Formula & Space group & System & Theory & Remark & Result & experiment \\
\hline
TaRu3 & I4/mmm & - & MACE-MPA-0 (machine-learned potential) & - & C44 141.6 GPa; Hill-averaged Poisson ratio 0.309; longitudinal sound speed in the polycrystalline material 5.512 km s⁻¹; polycrystalline shear wave velocity 2.895 km s⁻¹; Debye temperature from elastic constants 392.6 K & - \\
Y4Ag4Se3STe4 & Pm & - & DD-PBE0 & - & calculated direct band gap 2.272 eV & - \\
SbS & P$\bar{3}$m1, #164 & +1% biaxial strain in the (0001) plane & PET-OMat-S+D3(BJ) (machine-learned potential) & - & atomic volume 25.1 Å³ per atom & - \\
Ti8MnWCo2 & C2/m & - & r²SCAN & - & distance from manganese to the closest atom in its first coordination shell 2.543 Å; longest Mn bond length in the first coordination shell 2.586 Å & - \\
HfZr$_{6}$In & Amm2, #38 & +1.6% uniaxial strain along [001] & HSE & - & calculated band gap 0.00 eV & - \\
Fe$_{4}$Pt$_{3}$Pd & C2/m, #12 & - & r²SCAN & - & density of electronic states g(E) within roughly 0.2 eV on either side of the Fermi level 0.603 states/eV per atom; spin polarisation in the vicinity of the Fermi level -57.92 %; largest atomic spin magnetic moment 3.320 Bohr magnetons & - \\
GeSi$_{5}$ & P2/c, #13 & +3% biaxial strain in the (001) plane, other dimensions held & TPSSh & - & calculated direct band gap 0.883 eV & - \\
IrCu$_{3}$Al$_{4}$ & P4/mmm, #123 & - & r²SCAN & - & ΔH$_{f}$ -0.41 eV/atom & - \\
MgYRh$_{2}$Sn$_{2}$ & P$\bar{3}$m1, #164 & - & HSE & - & ΔH$_{f}$ -0.83 eV/atom & - \\
Hf2PdS6 & P-1 & - & r2SCAN+D3(BJ) & doubtful: two programs disagree under rev-vdW-DF2 & hole effective mass m$_{h}$* harmonically averaged over directions 1.440 m_e & - \\
Ti3Ni3PtSb4 & Cm & on the lattice of Ti3Ni3PtBi4 & GW (G0W0@r2SCAN) & - & calculated band gap 0.76 eV & - \\
LaIrSbO6 & P312 & -4.5% biaxial strain in the (0001) plane & r²SCAN & - & atomic volume 13.5 Å³ per atom & - \\
ZrTaGa$_{4}$ & P6/mmm, #191 & - & GGA-PBEsol & doubtful: the cell is unstable against strain in DFT & C11 88.78 GPa; C12 193.3 GPa; C13 95.69 GPa; C33 215.8 GPa; C44 83.57 GPa & - \\
Ta$_{4}$Pd$_{4}$AgAu$_{3}$ & C2, #5 & - & WC & - & density of electronic states g(E) within roughly 0.4 eV on either side of the Fermi level 0.475 states/eV per atom & - \\
MgZn6S6Se & R3m & at 1.5 GPa & LDA & - & calculated direct band gap 1.694 eV & - \\
MgSc$_{2}$Se$_{2}$Te$_{2}$ & C2, #5 & - & GGA-PBEsol & - & calculated band gap 1.42 eV & - \\
hexagonal lanthanum oxide & P$\bar{3}$m1, #164 & - & r²SCAN & - & calculated direct band gap 4.363 eV & La2O3 (C-form, Ia-3): optical gap 5.6 eV (film, onset of strong absorption, UV absorption edge) \\
Zn$_{4}$CoIr$_{7}$ & C2, #5 & - & HSEsol & - & density of electronic states g(E) within roughly 0.4 eV on either side of the Fermi level 0.480 states/eV per atom; spin polarisation in the vicinity of the Fermi level 11.51 %; largest atomic spin magnetic moment 2.257 Bohr magnetons & - \\
Ni$_{8}$CuAu$_{3}$ & P$\bar{6}$m2, #187 & - & MACE-MPA-0 (machine-learned potential) & - & atomic volume 13.1 Å³ per atom & - \\
KRuBi$_{2}$O$_{6}$ & R3, #146 & - & SevenNet-l3i5 (machine-learned potential) & - & G$_{H}$ 15.81 GPa; VRH-averaged elastic modulus E 43.93 GPa; C11 92.06 GPa; C12 65.98 GPa; C13 54.34 GPa; C33 73.88 GPa & - \\
TiPt$_{2}$Se$_{3}$Te$_{3}$ & P3m1, #156 & - & PBEsol+DMFT & - & maximum long-time d-shell magnetic moment in the paramagnetic phase 0.232 Bohr magnetons; maximum instantaneous local moment of a d shell 1.522 Bohr magnetons; mass enhancement m*/m 1.201 & - \\
Ba$_{4}$Fe & Pm$\bar{3}$m, #221 & - & WC & - & calculated band gap 0.00 eV & - \\
Zr$_{3}$Pb$_{3}$C$_{4}$Ge$_{2}$ & Pmm2, #25 & - & GGA-PBEsol & - & density of electronic states g(E) within roughly 0.4 eV on either side of the Fermi level 0.465 states/eV per atom & - \\
L12 UIn$_{3}$ & - & - & SevenNet-0 (machine-learned potential) & - & G$_{H}$ 20.68 GPa; VRH-averaged elastic modulus E 56.31 GPa; Hill-averaged Poisson ratio 0.362; longitudinal sound speed in the polycrystalline material 3.147 km s⁻¹; polycrystalline shear wave velocity 1.465 km s⁻¹; Debye temperature from elastic constants 167.8 K & Debye temperature 174 K (AuCu3 type, powder, 0 K, calorimetric, approximate, not corrected for antiferromagnetic contribution, low-temperature specific heat) \\